{"formula": "ScAu2", "sg": "I4/mmm", "case": "(112) surface", "xc": "r²SCAN+rVV10", "work function φ [eV]": 3.6}
{"formula": "tetragonal LaNiSi", "sg": "I4_1md", "case": "(110) surface plane, without spin polarization", "xc": "r²SCAN+rVV10", "work function φ [eV]": 3.4}
{"formula": "WBe12", "sg": "I4/mmm", "case": "(001) surface", "xc": "r2SCAN", "work function φ [eV]": 4.7}
{"formula": "cubic HfRh", "sg": "Pm-3m", "case": "(211) surface plane", "xc": "r²SCAN+rVV10", "work function φ [eV]": 3.9}
{"formula": "rhombohedral La2LiRh3", "sg": "R-3m", "case": "(01-12) surface plane", "xc": "r2SCAN", "work function φ [eV]": 2.7}
{"formula": "CsCl-type GaIr", "case": "(100) surface plane", "xc": "PBE", "work function φ [eV]": 4.3}
{"formula": "ThCr2Si2-type Pd2Sb2Sr", "sg": "I4/mmm", "case": "(116) surface plane", "xc": "r²SCAN+rVV10", "work function φ [eV]": 3.9}
{"formula": "Ni2Si", "sg": "Pnma", "case": "(101) surface, no spin", "xc": "r2SCAN", "work function φ [eV]": 5.0, "lab value": "Ni2Si (Pnma): work function = 4.94 eV"}
{"formula": "cubic Li3Pd", "sg": "Fm-3m", "case": "(311) surface plane", "xc": "r2SCAN", "work function φ [eV]": 2.8}
{"formula": "tetragonal CuHf2Sb3", "sg": "P-4m2", "case": "(110) surface plane", "xc": "PBE", "work function φ [eV]": 4.4}
{"formula": "tetragonal Al4FePr2Si2", "sg": "I4/mmm", "case": "(001) surface plane", "xc": "r2SCAN", "work function φ [eV]": 2.8}
{"formula": "rock-salt SnAs", "sg": "Fm-3m", "case": "(110) surface", "xc": "PBE", "work function φ [eV]": 4.5}
{"formula": "orthorhombic AlRu2Y2", "sg": "Immm", "case": "(013) surface plane", "xc": "r2SCAN", "work function φ [eV]": 3.6}
{"formula": "tetragonal Hf4NaSb2Si", "sg": "I4/mcm", "case": "(110) surface plane", "xc": "r2SCAN", "work function φ [eV]": 3.3}
{"formula": "NaSr2Pd2", "sg": "Immm", "case": "(112) surface", "xc": "r2SCAN", "work function φ [eV]": 2.8}
{"formula": "monoclinic dihafnium selenide (Hf2Se)", "sg": "C2/m", "case": "(001) surface plane", "xc": "r²SCAN+rVV10", "work function φ [eV]": 3.4}
{"formula": "monoclinic Ba2Pd6Sb", "sg": "C2/m", "case": "(001) surface plane", "xc": "r2SCAN", "work function φ [eV]": 2.8}
{"formula": "monoclinic PPtSr", "sg": "P2_1/c", "case": "(001) surface plane", "xc": "r2SCAN", "work function φ [eV]": 3.1}
{"formula": "orthorhombic OsPtSi", "sg": "Pnma", "case": "(110) surface plane", "xc": "r2SCAN", "work function φ [eV]": 4.9}
{"formula": "cubic Be3Fe", "sg": "Pm-3m", "case": "(111) surface plane, without spin polarization", "xc": "PBE", "work function φ [eV]": 5.2}
{"formula": "hexagonal LaPPt", "sg": "P6_3/mmc", "case": "(0001) surface plane", "xc": "r²SCAN+rVV10", "work function φ [eV]": 2.4}
{"formula": "L12 NbZn3", "case": "(111) surface plane", "xc": "PBE", "work function φ [eV]": 4.1}
{"formula": "B19 TiPt", "sg": "Pmma", "case": "(100) surface", "xc": "r²SCAN+rVV10", "work function φ [eV]": 4.2}
{"formula": "RaAl2Ge2", "sg": "P4/nmm", "case": "(100) surface", "xc": "r2SCAN", "work function φ [eV]": 3.4}
{"formula": "tetragonal Al2BaSn2", "sg": "I4/mmm", "case": "(103) surface plane", "xc": "r2SCAN", "work function φ [eV]": 3.8}
{"formula": "orthorhombic ordered Cs0.5Na0.5Pd2As2", "sg": "Amm2", "case": "(100) surface plane", "xc": "r2SCAN", "work function φ [eV]": 0.8}
{"formula": "tetragonal Au2Be", "sg": "I4/mcm", "case": "(001) surface plane", "xc": "PBE", "work function φ [eV]": 4.6}
{"formula": "trigonal Cu4NaS4", "sg": "P-3m1", "case": "(10-10) surface plane", "xc": "PBE", "work function φ [eV]": 4.4}
{"formula": "cubic BeNi3", "sg": "Pm-3m", "case": "(111) surface plane", "xc": "PBE", "work function φ [eV]": 4.9}
{"formula": "hexagonal Sn4Zr5", "sg": "P6_3/mcm", "case": "(10-10) surface plane", "xc": "r2SCAN", "work function φ [eV]": 4.4}
{"formula": "rhombohedral BaBe2Ir", "sg": "R-3m", "case": "(0001) surface plane", "xc": "r2SCAN", "work function φ [eV]": 1.7}
{"formula": "MgPtAu", "sg": "Pnma", "case": "(001) surface", "xc": "r2SCAN", "work function φ [eV]": 4.5}